We ran r2SCAN with a full core hole on an O atom (of a hydroxyl; neighbours In at 2.17 Å (which has 5 O), In at 2.19 Å (6 O); H at 0.991 Å; 0.99 Å from the defect) at interstitial H (charge +1; as a hydroxyl; nearest metals In at 2.4 Å, In at 2.7 Å, In at 2.8 Å, In at 2.9 Å and In at 3.3 Å) in indium zinc oxide (amorphous, 2 In per 1 Zn) (remark: such values missed their lab check; a learned potential made the glass) and found that its ΔE_onset (O K-edge XAS, relative to the same atom without the defect) is 1.60 eV and its O K-edge XAS centroid shift vs. the same atom in the defect-free structure is 0.95 eV.

We ran DFT (r2SCAN) on an In atom (bonded to 6 O; 3.73 Å from the defect) at an O vacancy holding one H (charge +1; as H on metal; the missing O was bonded to 4 In; nearest metals In at 2.1 Å, In at 2.2 Å, In at 2.6 Å, In at 2.6 Å and In at 3.7 Å) in amorphous In-Ga-Zn-O (In:Ga:Zn = 3:1:1) (remark: not checked against measurements; a learned potential made the glass; without the cell's charged background, about 0.2 eV higher per unit of positive charge; with the core hole its sign may differ) and found that its initial-state In 1s binding energy relative to the average for indium in the defect-free film is 0.19 eV and its In 1s BE shift (initial state only, same atom, defective minus pristine) is 0.13 eV.

We ran r2SCAN+rVV10 on the etch step (*Ge)(*Si)(*SiCl)GeCl + Cl(g) → (*Ge)(*SiCl)GeCl2 + *Si• (Cl• breaking the Ge-Si back bond, from the Ge side) on Si0.5Ge0.5(100)-(2×1) slab with every dimer atom bonded to a single Cl (at a site where one Ge atom starts bonded to Cl at 2.16, Si at 2.41, Si at 2.47, Ge at 2.44 Å, 1.22 nm² cell) (remark: not checked against measurements; its electronic state is in doubt; one random arrangement of the alloy; other bonds change too; without the halogen atom's spin-orbit coupling) and found that its energy change from the separated reactants to the product is -1.29 eV.

We ran harmonic transition-state theory on RPBE//rev-vdW-DF2 on the reaction SiH3N(CH3)2* → N(CH3)2* + SiH3* on Si-terminated CoSi2(111) precovered with 3.4 (EtCp) per nm² (1.49 nm² cell) (remark: the layer has a lower arrangement that the search missed; may be too fast, as any rise to the separated fragments isn't counted; the reactant is unbound in this method, so this means little) and found that its base-10 logarithm of the forward reaction rate constant in s⁻¹ at 200 °C is -19.3, its base-10 logarithm of the forward reaction rate constant in s⁻¹ at 300 °C is -14.3 and its base-10 logarithm of the forward reaction rate constant in s⁻¹ at 400 °C is -10.7.

When the Hf-O bond-breaking reaction in aqueous etching of Hf silicate by the F⁻ ion (cluster model Hf(OSiH3)2(OH)-OSiH3) (with 3 extra explicit water molecules and 1 M etchant, route where the new group first attaches to the metal) is calculated with ωB97M-V/SMD//B3LYP-D4 (remark: this method missed its lab check; the metal has fewer neighbors than in many solids, so may react far more easily than its film; the metal may hold too few waters; ωB97M-V's barriers on metals are below measured ones; forms with a further bridge, which can be much lower, were left out), the gas-phase electronic term ΔE‡_gas of the Gibbs energy of activation at 25 °C is 59.5 kJ/mol, the continuum solvation contribution to ΔG‡ at 25 °C is 1.4 kJ/mol, the ΔZPE‡ at 25 °C is -1.2 kJ/mol, the thermal enthalpy component of the free energy barrier at 25 °C is -2.6 kJ/mol and the entropic component of the activation free energy (−TΔS, 25 °C) is 6.2 kJ/mol.

When the Sn_Hf–In_Hf complex in baddeleyite-type hafnia (charge 0, spin 1/2, about C1 symmetry, nucleus: O with 3 Hf at 2.03 to 2.16 Å, 2.77 Å from the atom with the most spin) is calculated with hybrid DFT (HSE06) (remark: a lower, rearranged state exists), the smallest-magnitude principal value of the ¹⁷O hyperfine tensor is 0.49 MHz, the intermediate-magnitude principal value of the ¹⁷O hyperfine tensor is 0.89 MHz, the principal component of A(¹⁷O) with the largest absolute value is -26.1 MHz and the core-polarization contribution to the ¹⁷O isotropic hyperfine coupling constant is 7.49 MHz.

We ran DFT (r2SCAN) on a free-standing 3.1 nm thick (0001) film of Pd2Al3 (space group P-3m1) (30 atomic layers, both faces Al-terminated and cut 1.02 Å above the next Pd layer) and found that its N(EF) is 0.228 states/(eV atom).

When the reaction Ti(N(CH3)2)2Cl2* → Ti(CH3NCH2)(N(CH3)2)Cl2* + H* on Al-terminated Al3Ti(110) precovered with 2.9 CH3CH(CH2)CH3 per nm² (surface cell area 1.4 nm²) is calculated with optB88-vdW//rev-vdW-DF2 (remark: the same calculation in rev-vdW-DF2 missed its lab check on clean surfaces' barriers; the layer rearranges into a higher form than its reference, and a lower one may exist; the search may have missed a lower arrangement of the layer), the reaction barrier measured from the adsorbed reactant is 1.62 eV, the apparent activation energy relative to the gas-phase reactant is 0.36 eV and the transition-state destabilisation relative to the clean surface, both energies referenced to the gas (positive = less stable) is 0.92 eV.

When a carbon adatom on iridium (100) is calculated with RPBE (remark: the same calculation in r2SCAN+rVV10 missed its lab check on barriers), the surface migration energy by the hopping mechanism, easiest direction is 0.936 eV.

When gaseous Ni(CO)3(PF3) (name: tricarbonyl(trifluorophosphine)nickel) is calculated with binary-encounter-Bethe (BEB) theory on Hartree-Fock orbitals with an ωB97M-V threshold (remark: not checked against measurements; its ionization threshold is unsure), the total electron-impact ionization cross section at 10 eV is 0.0828 Å², the total electron-impact ionization cross section at 12 eV is 0.302 Å², the total electron-impact ionization cross section at 15 eV is 0.759 Å² and the total electron-impact ionization cross section at 20 eV is 2.08 Å².

When the etch step (*NH)2(*O)Si(OH) + HF(g) + H2O(g) → (*NH)(*O)SiF(OH) + *NH2 + H2O(g) (HF breaking the Si-N back bond, with H2O as the proton's relay) on amorphous Si2N2O with NH2, OH and NH surface densities of 1.7, 3.4 and 3.4 nm⁻², respectively (Si site with initial bond lengths Si-O 1.62, 1.66 Å and Si-N 1.70, 1.73 Å, breaking the 1.73 Å bond, 1.18 nm² cell) is calculated with rev-vdW-DF2//r2SCAN+rVV10 (remark: r2SCAN+rVV10 missed its lab check on barriers; a higher saddle may lie on the way; its edge-sharing tetrahedra may be unusually reactive; one patch of a glass that a learned potential made; one site of one small amorphous model; the surface is metastable, as it has a lower form), the ΔE‡ relative to the adsorbed reactants is 1.26 eV.

When the reaction AlCH3(g) → AlCH3* (adsorption of a growth species) on H-terminated InN(000-1) (75% H coverage of the top-layer atoms, lateral cell area 1.30 nm²) is calculated with HSE06-D3(BJ)//r2SCAN+rVV10 (remark: not checked against measurements; a bond of the slab itself opens; its electronic state is in doubt), the energy change on adsorption ΔE is -2.30 eV.

When the reaction Al(iPr-amd)I2* → Al(iPr-amd)I* + I* on Al/Cu-terminated η2-CuAl(001) (axes b < c < a) (iPr-amd: N,N'-diisopropylacetamidinate) is calculated with optB88-vdW//rev-vdW-DF2 (remark: this method puts whole depositions too far uphill), the ΔEr (each adsorbed species calculated separately) is -0.55 eV.

When an O atom (bonded to 1 In, 1 Ga and 2 Zn; 3.90 Å from the defect) at interstitial H (charge -1; as a hydroxyl; nearest metals Zn at 2.4 Å, In at 2.7 Å, In at 3.1 Å, Ga at 3.1 Å and Ga at 3.2 Å) in amorphous In-Ga-Zn-O (In:Ga:Zn = 4:1:1) is calculated with DFT (r2SCAN) (remark: not checked against measurements; a learned potential made the glass; it may ionize in a larger cell; metals trap two of the electrons, and in HSE06 such forms are almost never as stable as charge +1; includes a lasting rearrangement of the glass; without the cell's charged background, about 0.2 eV higher per unit of positive charge; with the core hole its sign may differ), the initial-state O 1s binding energy relative to the average for oxygen in the defect-free film is 0.08 eV and the O 1s BE shift (initial state only, same atom, defective minus pristine) is 0.16 eV.

When an O atom (neighbours Ga at 1.84 Å (which has 4 O), Zn at 1.91 Å (4 O), Zn at 2.07 Å (4 O); 2.6 Å from the defect) at interstitial H (charge -1; as H on metal; nearest metals Zn at 1.6 Å, Zn at 1.8 Å, Ga at 2.5 Å, Zn at 3.1 Å and Zn at 3.3 Å) in amorphous In-Ga-Zn oxide (In:Ga:Zn = 1:3:6) is calculated with HSE06 ΔSCF on r2SCAN geometries (remark: not checked against measurements; a learned potential made the glass; usually not the lowest form at this charge; without the cell's charged background, about 0.2 eV higher per unit of positive charge), the oxygen 1s core-level binding energy minus its mean value in the film without defects is -0.47 eV.

When a Ga dangling bond with two Sb and one O back-bond near the Al2O3/Ga-terminated GaSb(001) interface (0.2 Å into the GaSb from interface 1, the upper cation-terminated (001) face of GaSb against Al2O3, total charge 0, reaction: Ga• + H2 → Ga-H + H) is calculated with r2SCAN+rVV10 (remark: one path at one site in one model; not checked against measurements), the reaction energy for infinitely separated reactants and products is 1.70 eV.

When an O atom (bonded to 3 In and 1 Zn; 3.46 Å from the defect) at an O vacancy holding one H (charge +1; as H on metal; the missing O was bonded to 4 In; nearest metals In at 2.0 Å, In at 2.3 Å, In at 2.5 Å, In at 2.9 Å and Zn at 3.4 Å) in indium zinc oxide (amorphous, 5 In per 1 Zn) is calculated with HSE06 on r2SCAN geometries (remark: such values missed their lab check; a learned potential made the glass), the ¹⁷O quadrupolar coupling constant C_Q is 2.76 MHz.

We ran HISS on Ti_Zn in zinc selenide (total magnetic moment 0 μB for q = +2 and 1 μB for q = +1) (remark: such values missed their lab check) and found that its emission FWHM at 0 K for electron capture in charge state +2 is 0.26 eV.

We ran DFT (r2SCAN) on the V_In–Zn_In complex in bixbyite indium(III) oxide (In sites with 6 O ligands, mean bond length 2.18 Å, and 6 O ligands, mean bond length 2.19 Å, net spin moment 2 μB when the charge is 0 and 1 μB when it is -1) (remark: the host also self-traps holes; such energies were too low in their lab check) and found that its vertical photoluminescence energy for hole capture at charge -1 is 0.23 eV.

We ran DFT (r2SCAN) on Pd_W in monoclinic tungsten(VI) oxide (space group P2_1/c, no. 14) (remark: the spin is unsure) and found that its number of unpaired electrons (q = +1) is 1, its number of unpaired electrons (q = -1) is 1, its number of unpaired electrons (q = -2) is 0.0, its number of unpaired electrons (q = -3) is 1, its on-site magnetic moment of Pd in the +1 charge state, integrated over the PAW sphere is -0.03 μ_B and its on-site magnetic moment of Pd in the -1 charge state, integrated over the PAW sphere is 0.07 μ_B.

When nickel interstitial in amorphous Ta3N5 (charge state +3, EF at midgap, averaged over the lowest-energy site of each cell) is calculated with DFT (r2SCAN) (remark: not checked against measurements; a learned potential made the glass), the incorporation energy with respect to bulk Ni is -0.31 eV and the E_sol (ref. free Ni atom) is -4.90 eV.

We ran DD-PBE0 on a substitutional chlorine impurity (Cl_O) in an amorphous oxide of Ga and Zn in the atomic ratio 5:1 (O site, d(Ga–O) = 1.85, 1.85, 1.89 Å in the defect-free cell) (remark: a learned potential made the glass; not checked against measurements; one site in one model; a lower form of another sort isn't counted) and found that its Fermi level, counted upwards from the conduction band minimum, at which the ion takes two electrons and parts into a neutral O vacancy and a distant ion (charge +1) is -1.17 eV.

We ran hybrid DFT (HSE06) on the S_Si–Au_Si complex in silicon (total magnetic moment 1 μB for q = 0 and 0 μB for q = -1) (remark: from an extrapolated curve; such barriers missed their lab check, and real ones can be far lower) and found that its classical hole capture barrier at charge -1 from the configuration coordinate diagram is 1.17 eV.

We ran rev-vdW-DF2 on Ru(CH3C(CH)C(CH2)CH3)(CO)3 on Al/Ru-terminated RuAl(110) (remark: this method missed its lab check) and found that its formation energy w.r.t. Ru(s) + CH4(g) + H2O(g) + H2(g) is 7.77 eV.